Task: estimate the r2SCAN result for praseodymium diarsenide [P2<sub>1</sub>/c].
Answer: atomic volume 24.6 Å³/atom

Task: estimate the r²SCAN+rVV10 result for CuTaTe3 [Pnma, #62].
Answer: V<sub>zz</sub> at the Cu nucleus 3.04 ×10²¹ V/m², Cu quadrupolar asymmetry parameter η<sub>Q</sub> 0.02, absolute value of the nuclear quadrupole coupling constant of copper 16.2 MHz, Cu NQR frequency ν<sub>NQR</sub> (highest line) 8.09 MHz, V<sub>zz</sub> at the Ta nucleus -13.3 ×10²¹ V/m² and Ta quadrupolar asymmetry parameter η<sub>Q</sub> 0.58

Q: What does r²SCAN+U give for Mn2CrO6 [P-31m]?
A: The mean atoms-in-molecules (AIM) charge on Mn is 2.02 e, the mean atoms-in-molecules (AIM) charge on Cr is 2.07 e and the mean atoms-in-molecules (AIM) charge on O is -1.02 e.

Task: estimate the r2SCAN result for CaIrInGa [C2/m].
Answer: real part ε<sub>1</sub> of the complex permittivity for 633 nm light -1.3 and ε″(633 nm) 14

Task: estimate the r²SCAN+rVV10 result for Ag6SbBr12 [R-3].
Answer: unscreened plasma frequency 1.16 eV, rms band velocity at the Fermi level 1.99 ×10⁵ m/s, figure of merit ρ<sub>0λ</sub> 75.8 ×10⁻¹⁶ Ω m², lowest Drude plasma frequency 0.56 eV, maximum plasma energy ħω_p 1.36 eV and ρ<sub>0λ</sub> along the best axis 55.3 ×10⁻¹⁶ Ω m²

Q: What does r2SCAN give for Ta<sub>2</sub>V<sub>3</sub>Mo<sub>3</sub> [Immm]?
A: The shear modulus is 53.9 GPa, the elastic modulus is 150 GPa, the Poisson's ratio ν is 0.39, the crystallographic density D<sub>x</sub> is 10.9 g cm⁻³, the bulk modulus B is 218 GPa and the universal elastic anisotropy (A<sub>U</sub>) is 2.6.

Task: estimate the r²SCAN+rVV10 result for C<sub>6</sub>H<sub>6</sub>CdN<sub>10</sub>O<sub>2</sub>S [P-1].
Answer: bulk-to-shear modulus ratio 2.55, longitudinal elastic wave velocity (v<sub>l</sub>) 3.42 km/s, transverse acoustic velocity 1.74 km/s, Debye velocity 1.95 km/s, T<sub>D</sub> 254 K and lower limit of lattice thermal conductivity 0.74 W/mK

Q: What does r2SCAN give for Zr3FeIr2Ga2Al [Cm]?
A: The Fe local moment is 2.24 μB.